We ran DFT (r2SCAN) on an O atom (bonded to 2 In and 1 Ga; 2.91 Å from the defect) at an O vacancy (charge 0; the missing O was bonded to 2 Ga and 1 Zn; nearest metals Ga at 1.4 Å, Ga at 1.6 Å, Zn at 2.2 Å, Ga at 3.3 Å and In at 3.3 Å) in underdense amorphous InGaZnO4 of density 5.24 g/cm³ (remark: not checked against measurements; a learned potential made the glass; with the core hole its sign may differ) and found that its initial-state O 1s binding energy relative to the average for oxygen in the defect-free film is -0.23 eV and its initial-state contribution to the O 1s binding energy shift, referenced to the same atom with no defect present is -0.06 eV.

We ran DFT (r2SCAN) on an O atom (bonded to 2 In, 1 Ga and 1 Zn; 3.61 Å from the defect) at interstitial H (charge -1; as a hydroxyl; nearest metals Ga at 2.4 Å, In at 2.5 Å, Ga at 2.8 Å, Ga at 2.9 Å and In at 3.0 Å) in amorphous 1:2:1 indium-gallium-zinc oxide (remark: not checked against measurements; a learned potential made the glass; it may ionize in a larger cell; metals trap two of the electrons, and in HSE06 such forms are almost never as stable as charge +1; includes a lasting rearrangement of the glass; without the cell's charged background, about 0.2 eV higher per unit of positive charge; with the core hole its sign may differ) and found that its initial-state O 1s binding energy relative to the average for oxygen in the defect-free film is -0.06 eV and its initial-state contribution to the O 1s binding energy shift, referenced to the same atom with no defect present is -0.10 eV.

We ran DFT (r2SCAN) on an O atom (bonded to 3 Ga; 2.78 Å from the defect) at interstitial H (charge -1; as a hydroxyl; nearest metals Ga at 2.4 Å, Ga at 2.5 Å, Zn at 2.5 Å, Ga at 2.7 Å and Ga at 2.9 Å) in amorphous GaZnO_x (Ga/Zn = 1/1) (remark: not checked against measurements; a learned potential made the glass; metals trap two of the electrons, and in HSE06 such forms are almost never as stable as charge +1; includes a lasting rearrangement of the glass; without the cell's charged background, about 0.2 eV higher per unit of positive charge; with the core hole its sign may differ) and found that its initial-state O 1s binding energy relative to the average for oxygen in the defect-free film is -0.27 eV and its initial-state contribution to the O 1s binding energy shift, referenced to the same atom with no defect present is 0.18 eV.

We ran DFT (r2SCAN) on an O atom (bonded to 3 In and 1 Zn; 2.64 Å from the defect) at interstitial H (charge -1; as H on metal; nearest metals In at 1.9 Å, In at 2.2 Å, In at 2.5 Å, In at 2.6 Å and Zn at 3.2 Å) in amorphous 4:1:1 indium-gallium-zinc oxide (remark: not checked against measurements; a learned potential made the glass; usually not the lowest form at this charge; includes a lasting rearrangement of the glass; without the cell's charged background, about 0.2 eV higher per unit of positive charge; with the core hole its sign may differ) and found that its initial-state O 1s binding energy relative to the average for oxygen in the defect-free film is -0.48 eV and its initial-state contribution to the O 1s binding energy shift, referenced to the same atom with no defect present is -0.23 eV.

We ran DFT (r2SCAN) on an O atom (bonded to 2 In and 1 Ga; 3.72 Å from the defect) at interstitial H (charge -1; as H on metal; nearest metals Zn at 1.7 Å, In at 2.0 Å, Ga at 2.9 Å, Zn at 2.9 Å and Zn at 3.2 Å) in amorphous 3:1:2 indium-gallium-zinc oxide (remark: not checked against measurements; a learned potential made the glass; usually not the lowest form at this charge; without the cell's charged background, about 0.2 eV higher per unit of positive charge; with the core hole its sign may differ) and found that its initial-state O 1s binding energy relative to the average for oxygen in the defect-free film is 0.26 eV and its initial-state contribution to the O 1s binding energy shift, referenced to the same atom with no defect present is -0.17 eV.

We ran DFT (r2SCAN) on an O atom (bonded to 2 In and 1 Ga; 2.96 Å from the defect) at interstitial H (charge +1; as a hydroxyl; nearest metals Zn at 2.2 Å, In at 2.5 Å, In at 2.6 Å, In at 2.7 Å and In at 2.9 Å) in amorphous 10:1:1 indium-gallium-zinc oxide (remark: not checked against measurements; a learned potential made the glass; without the cell's charged background, about 0.2 eV higher per unit of positive charge; with the core hole its sign may differ) and found that its initial-state O 1s binding energy relative to the average for oxygen in the defect-free film is -0.41 eV and its initial-state contribution to the O 1s binding energy shift, referenced to the same atom with no defect present is 0.01 eV.

We ran DFT (r2SCAN) on an O atom (bonded to 1 Ga and 3 Zn; 3.86 Å from the defect) at an O vacancy holding two H (charge +2; as one H on metal and a hydroxyl; the missing O was bonded to 4 Zn; nearest metals Zn at 2.1 Å, Zn at 2.2 Å, Zn at 2.3 Å, Zn at 2.8 Å and Zn at 3.7 Å) in amorphous GaZnO_x (Ga/Zn = 1/5) (remark: not checked against measurements; a learned potential made the glass; without the cell's charged background, about 0.2 eV higher per unit of positive charge; with the core hole its sign may differ) and found that its initial-state O 1s binding energy relative to the average for oxygen in the defect-free film is 0.47 eV and its initial-state contribution to the O 1s binding energy shift, referenced to the same atom with no defect present is 0.20 eV.

We ran DFT (r2SCAN) on an O atom (bonded to 2 Ga and 1 Zn; 2.97 Å from the defect) at an O vacancy holding one H (charge +1; as H on metal; the missing O was bonded to 3 Ga; nearest metals Ga at 1.8 Å, Ga at 2.0 Å, Ga at 2.3 Å, Zn at 3.2 Å and Ga at 3.3 Å) in amorphous GaZnO_x (Ga/Zn = 2/1) (remark: not checked against measurements; a learned potential made the glass; without the cell's charged background, about 0.2 eV higher per unit of positive charge; with the core hole its sign may differ) and found that its initial-state O 1s binding energy relative to the average for oxygen in the defect-free film is 0.16 eV and its initial-state contribution to the O 1s binding energy shift, referenced to the same atom with no defect present is 0.16 eV.

We ran DFT (r2SCAN) on an O atom (bonded to 3 Ga; 3.37 Å from the defect) at interstitial H (charge +1; as a hydroxyl; nearest metals Ga at 2.4 Å, Ga at 2.5 Å, Ga at 2.6 Å, Ga at 2.7 Å and Ga at 3.2 Å) in amorphous Ga2O3 (remark: not checked against measurements; a learned potential made the glass; without the cell's charged background, about 0.2 eV higher per unit of positive charge; with the core hole its sign may differ) and found that its initial-state O 1s binding energy relative to the average for oxygen in the defect-free film is 0.40 eV and its initial-state contribution to the O 1s binding energy shift, referenced to the same atom with no defect present is 0.13 eV.

When an O atom (bonded to 3 In and 1 Zn; to 4 In without the defect; 2.97 Å from the defect) at interstitial H (charge -1; as H on metal; nearest metals Zn at 1.7 Å, In at 1.8 Å, Zn at 3.0 Å, In at 3.2 Å and In at 3.3 Å) in amorphous InZnO_x (In/Zn = 2/1) is calculated with DFT (r2SCAN) (remark: not checked against measurements; a learned potential made the glass; usually not the lowest form at this charge; without the cell's charged background, about 0.2 eV higher per unit of positive charge; with the core hole its sign may differ), the initial-state O 1s binding energy relative to the average for oxygen in the defect-free film is 0.22 eV and the initial-state contribution to the O 1s binding energy shift, referenced to the same atom with no defect present is 0.03 eV.

When an O atom (bonded to 4 In; 2.32 Å from the defect) at an O vacancy holding two H (charge +2; as one H on metal and a hydroxyl; the missing O was bonded to 3 In and 1 Zn; nearest metals Zn at 1.8 Å, In at 2.1 Å, In at 2.4 Å, In at 2.4 Å and Ga at 3.8 Å) in amorphous In-Ga-Zn oxide (In:Ga:Zn = 2:1:1) is calculated with DFT (r2SCAN) (remark: not checked against measurements; a learned potential made the glass; without the cell's charged background, about 0.2 eV higher per unit of positive charge; with the core hole its sign may differ), the initial-state O 1s binding energy relative to the average for oxygen in the defect-free film is 0.50 eV and the initial-state contribution to the O 1s binding energy shift, referenced to the same atom with no defect present is 0.64 eV.

We ran DFT (r2SCAN) on an O atom (bonded to 1 Ga and 3 Zn; to 1 Ga and 2 Zn without the defect; 3.36 Å from the defect) at interstitial H (charge -1; as a hydroxyl; nearest metals Ga at 2.3 Å, Zn at 2.3 Å, Zn at 2.4 Å, Zn at 2.6 Å and Zn at 2.7 Å) in amorphous GaZnO_x (Ga/Zn = 1/2) (remark: not checked against measurements; a learned potential made the glass; metals trap two of the electrons, and in HSE06 such forms are almost never as stable as charge +1; includes a lasting rearrangement of the glass; without the cell's charged background, about 0.2 eV higher per unit of positive charge; with the core hole its sign may differ) and found that its initial-state O 1s binding energy relative to the average for oxygen in the defect-free film is -0.45 eV and its initial-state contribution to the O 1s binding energy shift, referenced to the same atom with no defect present is -0.27 eV.